DFT results

Si on C's site next to vanadium (V, which isn't a vacancy) on Si's site in 4H-SiC in P63mc (4H polytype, charge 0, spin 1/2, on the quasi-cubic site of C and the quasi-cubic site of Si, about C1 symmetry, nucleus: V with 4 C at 1.90 to 2.40 Å and 2 Si at 2.28 to 2.61 Å, part of the defect and with the most spin) was studied in r2SCAN on HSE06 geometries, where its net spin on the atom (in its Voronoi cell) equals 0.894 electrons.

The (S_Si + Bi_Si) complex in diamond cubic silicon (charge 0, spin 1/2, about Cs symmetry, nucleus: Si with 4 Si at 2.36 to 2.37 Å, 5.87 Å from the atom with the most spin, mean of 2 alike) was studied in HSE06 hybrid DFT (remark: probably depends on the cell's size), where its net spin on the atom (in its Voronoi cell) equals 0.008 electrons, its net s spin on the atom (in its PAW sphere) equals 0.002 electrons and its net p spin on the atom (in its PAW sphere) equals 0.001 electrons.

Within PBEsol on HSE06 geometries, Ir_Zr in m-zirconia (charge 0, spin 1/2, about C1 symmetry, nucleus: Ir with 6 O at 1.94 to 2.12 Å, part of the defect and with the most spin) is found to have a net spin on the atom (in its Voronoi cell) of 0.658 electrons.

Within HSE06 hybrid DFT, the (Y_Hf + N_O) complex in monoclinic hafnium oxide in P21/c, #14 (charge +3, spin 1/2, on the O site with 3 Hf at a mean 2.08 Å, about C1 symmetry, nucleus: Hf with 7 O at 2.03 to 2.49 Å, 3.41 Å from the atom with the most spin) is found to have a net spin on the atom (in its Voronoi cell) of 0.006 electrons, a net p spin on the atom (in its PAW sphere) of 0.001 electrons and a net d spin on the atom (in its PAW sphere) of 0.004 electrons.

Within r2SCAN on HSE06 geometries, the (Si_In + O_P) complex in zinc-blende indium phosphide (charge +1, spin 1/2, about Cs symmetry, nucleus: In with 4 P at 2.55 to 2.57 Å, 4.16 Å from the atom with the most spin, mean of 2 alike) (remark: this charge is never the stable one) is found to have a net spin on the atom (in its Voronoi cell) of 0.013 electrons.

Within PBEsol on HSE06 geometries, the (Cu_i + Ca_Al) complex in sapphire (alumina) (charge +1, spin 1/2, about C1 symmetry, nucleus: Cu with 6 O at 1.86 to 2.03 Å and 2 Al at 2.23 to 2.27 Å, part of the defect and with the most spin) is found to have a net spin on the atom (in its Voronoi cell) of 0.563 electrons.

Within DD-PBE0 on HSE06 geometries, the (Zn_Sn + Ta_Sn) complex in rutile tin dioxide in P42/mnm, #136 (charge 0, spin 1/2, about Cs symmetry, nucleus: Sn with 6 O at 2.05 to 2.08 Å, 4.8 Å from the atom with the most spin, mean of 2 alike) is found to have a net spin on the atom (in its Voronoi cell) of 0.000 electrons.

Within r2SCAN on HSE06 geometries, W on Hf's site next to interstitial H in HfZrO4 in Pc (polar orthorhombic phase, Hf and Zr in alternate (001) planes, charge -2, spin 1/2, about C1 symmetry, nucleus: Zr with 7 O at 2.03 to 2.35 Å, 3.76 Å from the atom with the most spin) is found to have a net spin on the atom (in its Voronoi cell) of 0.006 electrons.

Within HSE06 hybrid DFT, Si on Ga's site next to a vacancy of Ga in zinc-blende GaP in F-43m (charge -1, spin 1/2, about C1 symmetry, nucleus: P with 3 Ga at 2.35 Å, with the most spin) is found to have a net spin on the atom (in its Voronoi cell) of 0.615 electrons, a net s spin on the atom (in its PAW sphere) of 0.029 electrons, a net p spin on the atom (in its PAW sphere) of 0.325 electrons and a net d spin on the atom (in its PAW sphere) of -0.002 electrons.

Re_Si in β-silicon nitride (charge +2, spin 1/2, about Cs symmetry, nucleus: Si with 4 N at 1.70 to 1.80 Å, 3.09 Å from the atom with the most spin, mean of 2 alike) was studied in HSE06 hybrid DFT, where its net spin on the atom (in its Voronoi cell) equals 0.009 electrons, its net s spin on the atom (in its PAW sphere) equals 0.003 electrons, its net p spin on the atom (in its PAW sphere) equals 0.004 electrons and its net d spin on the atom (in its PAW sphere) equals 0.002 electrons.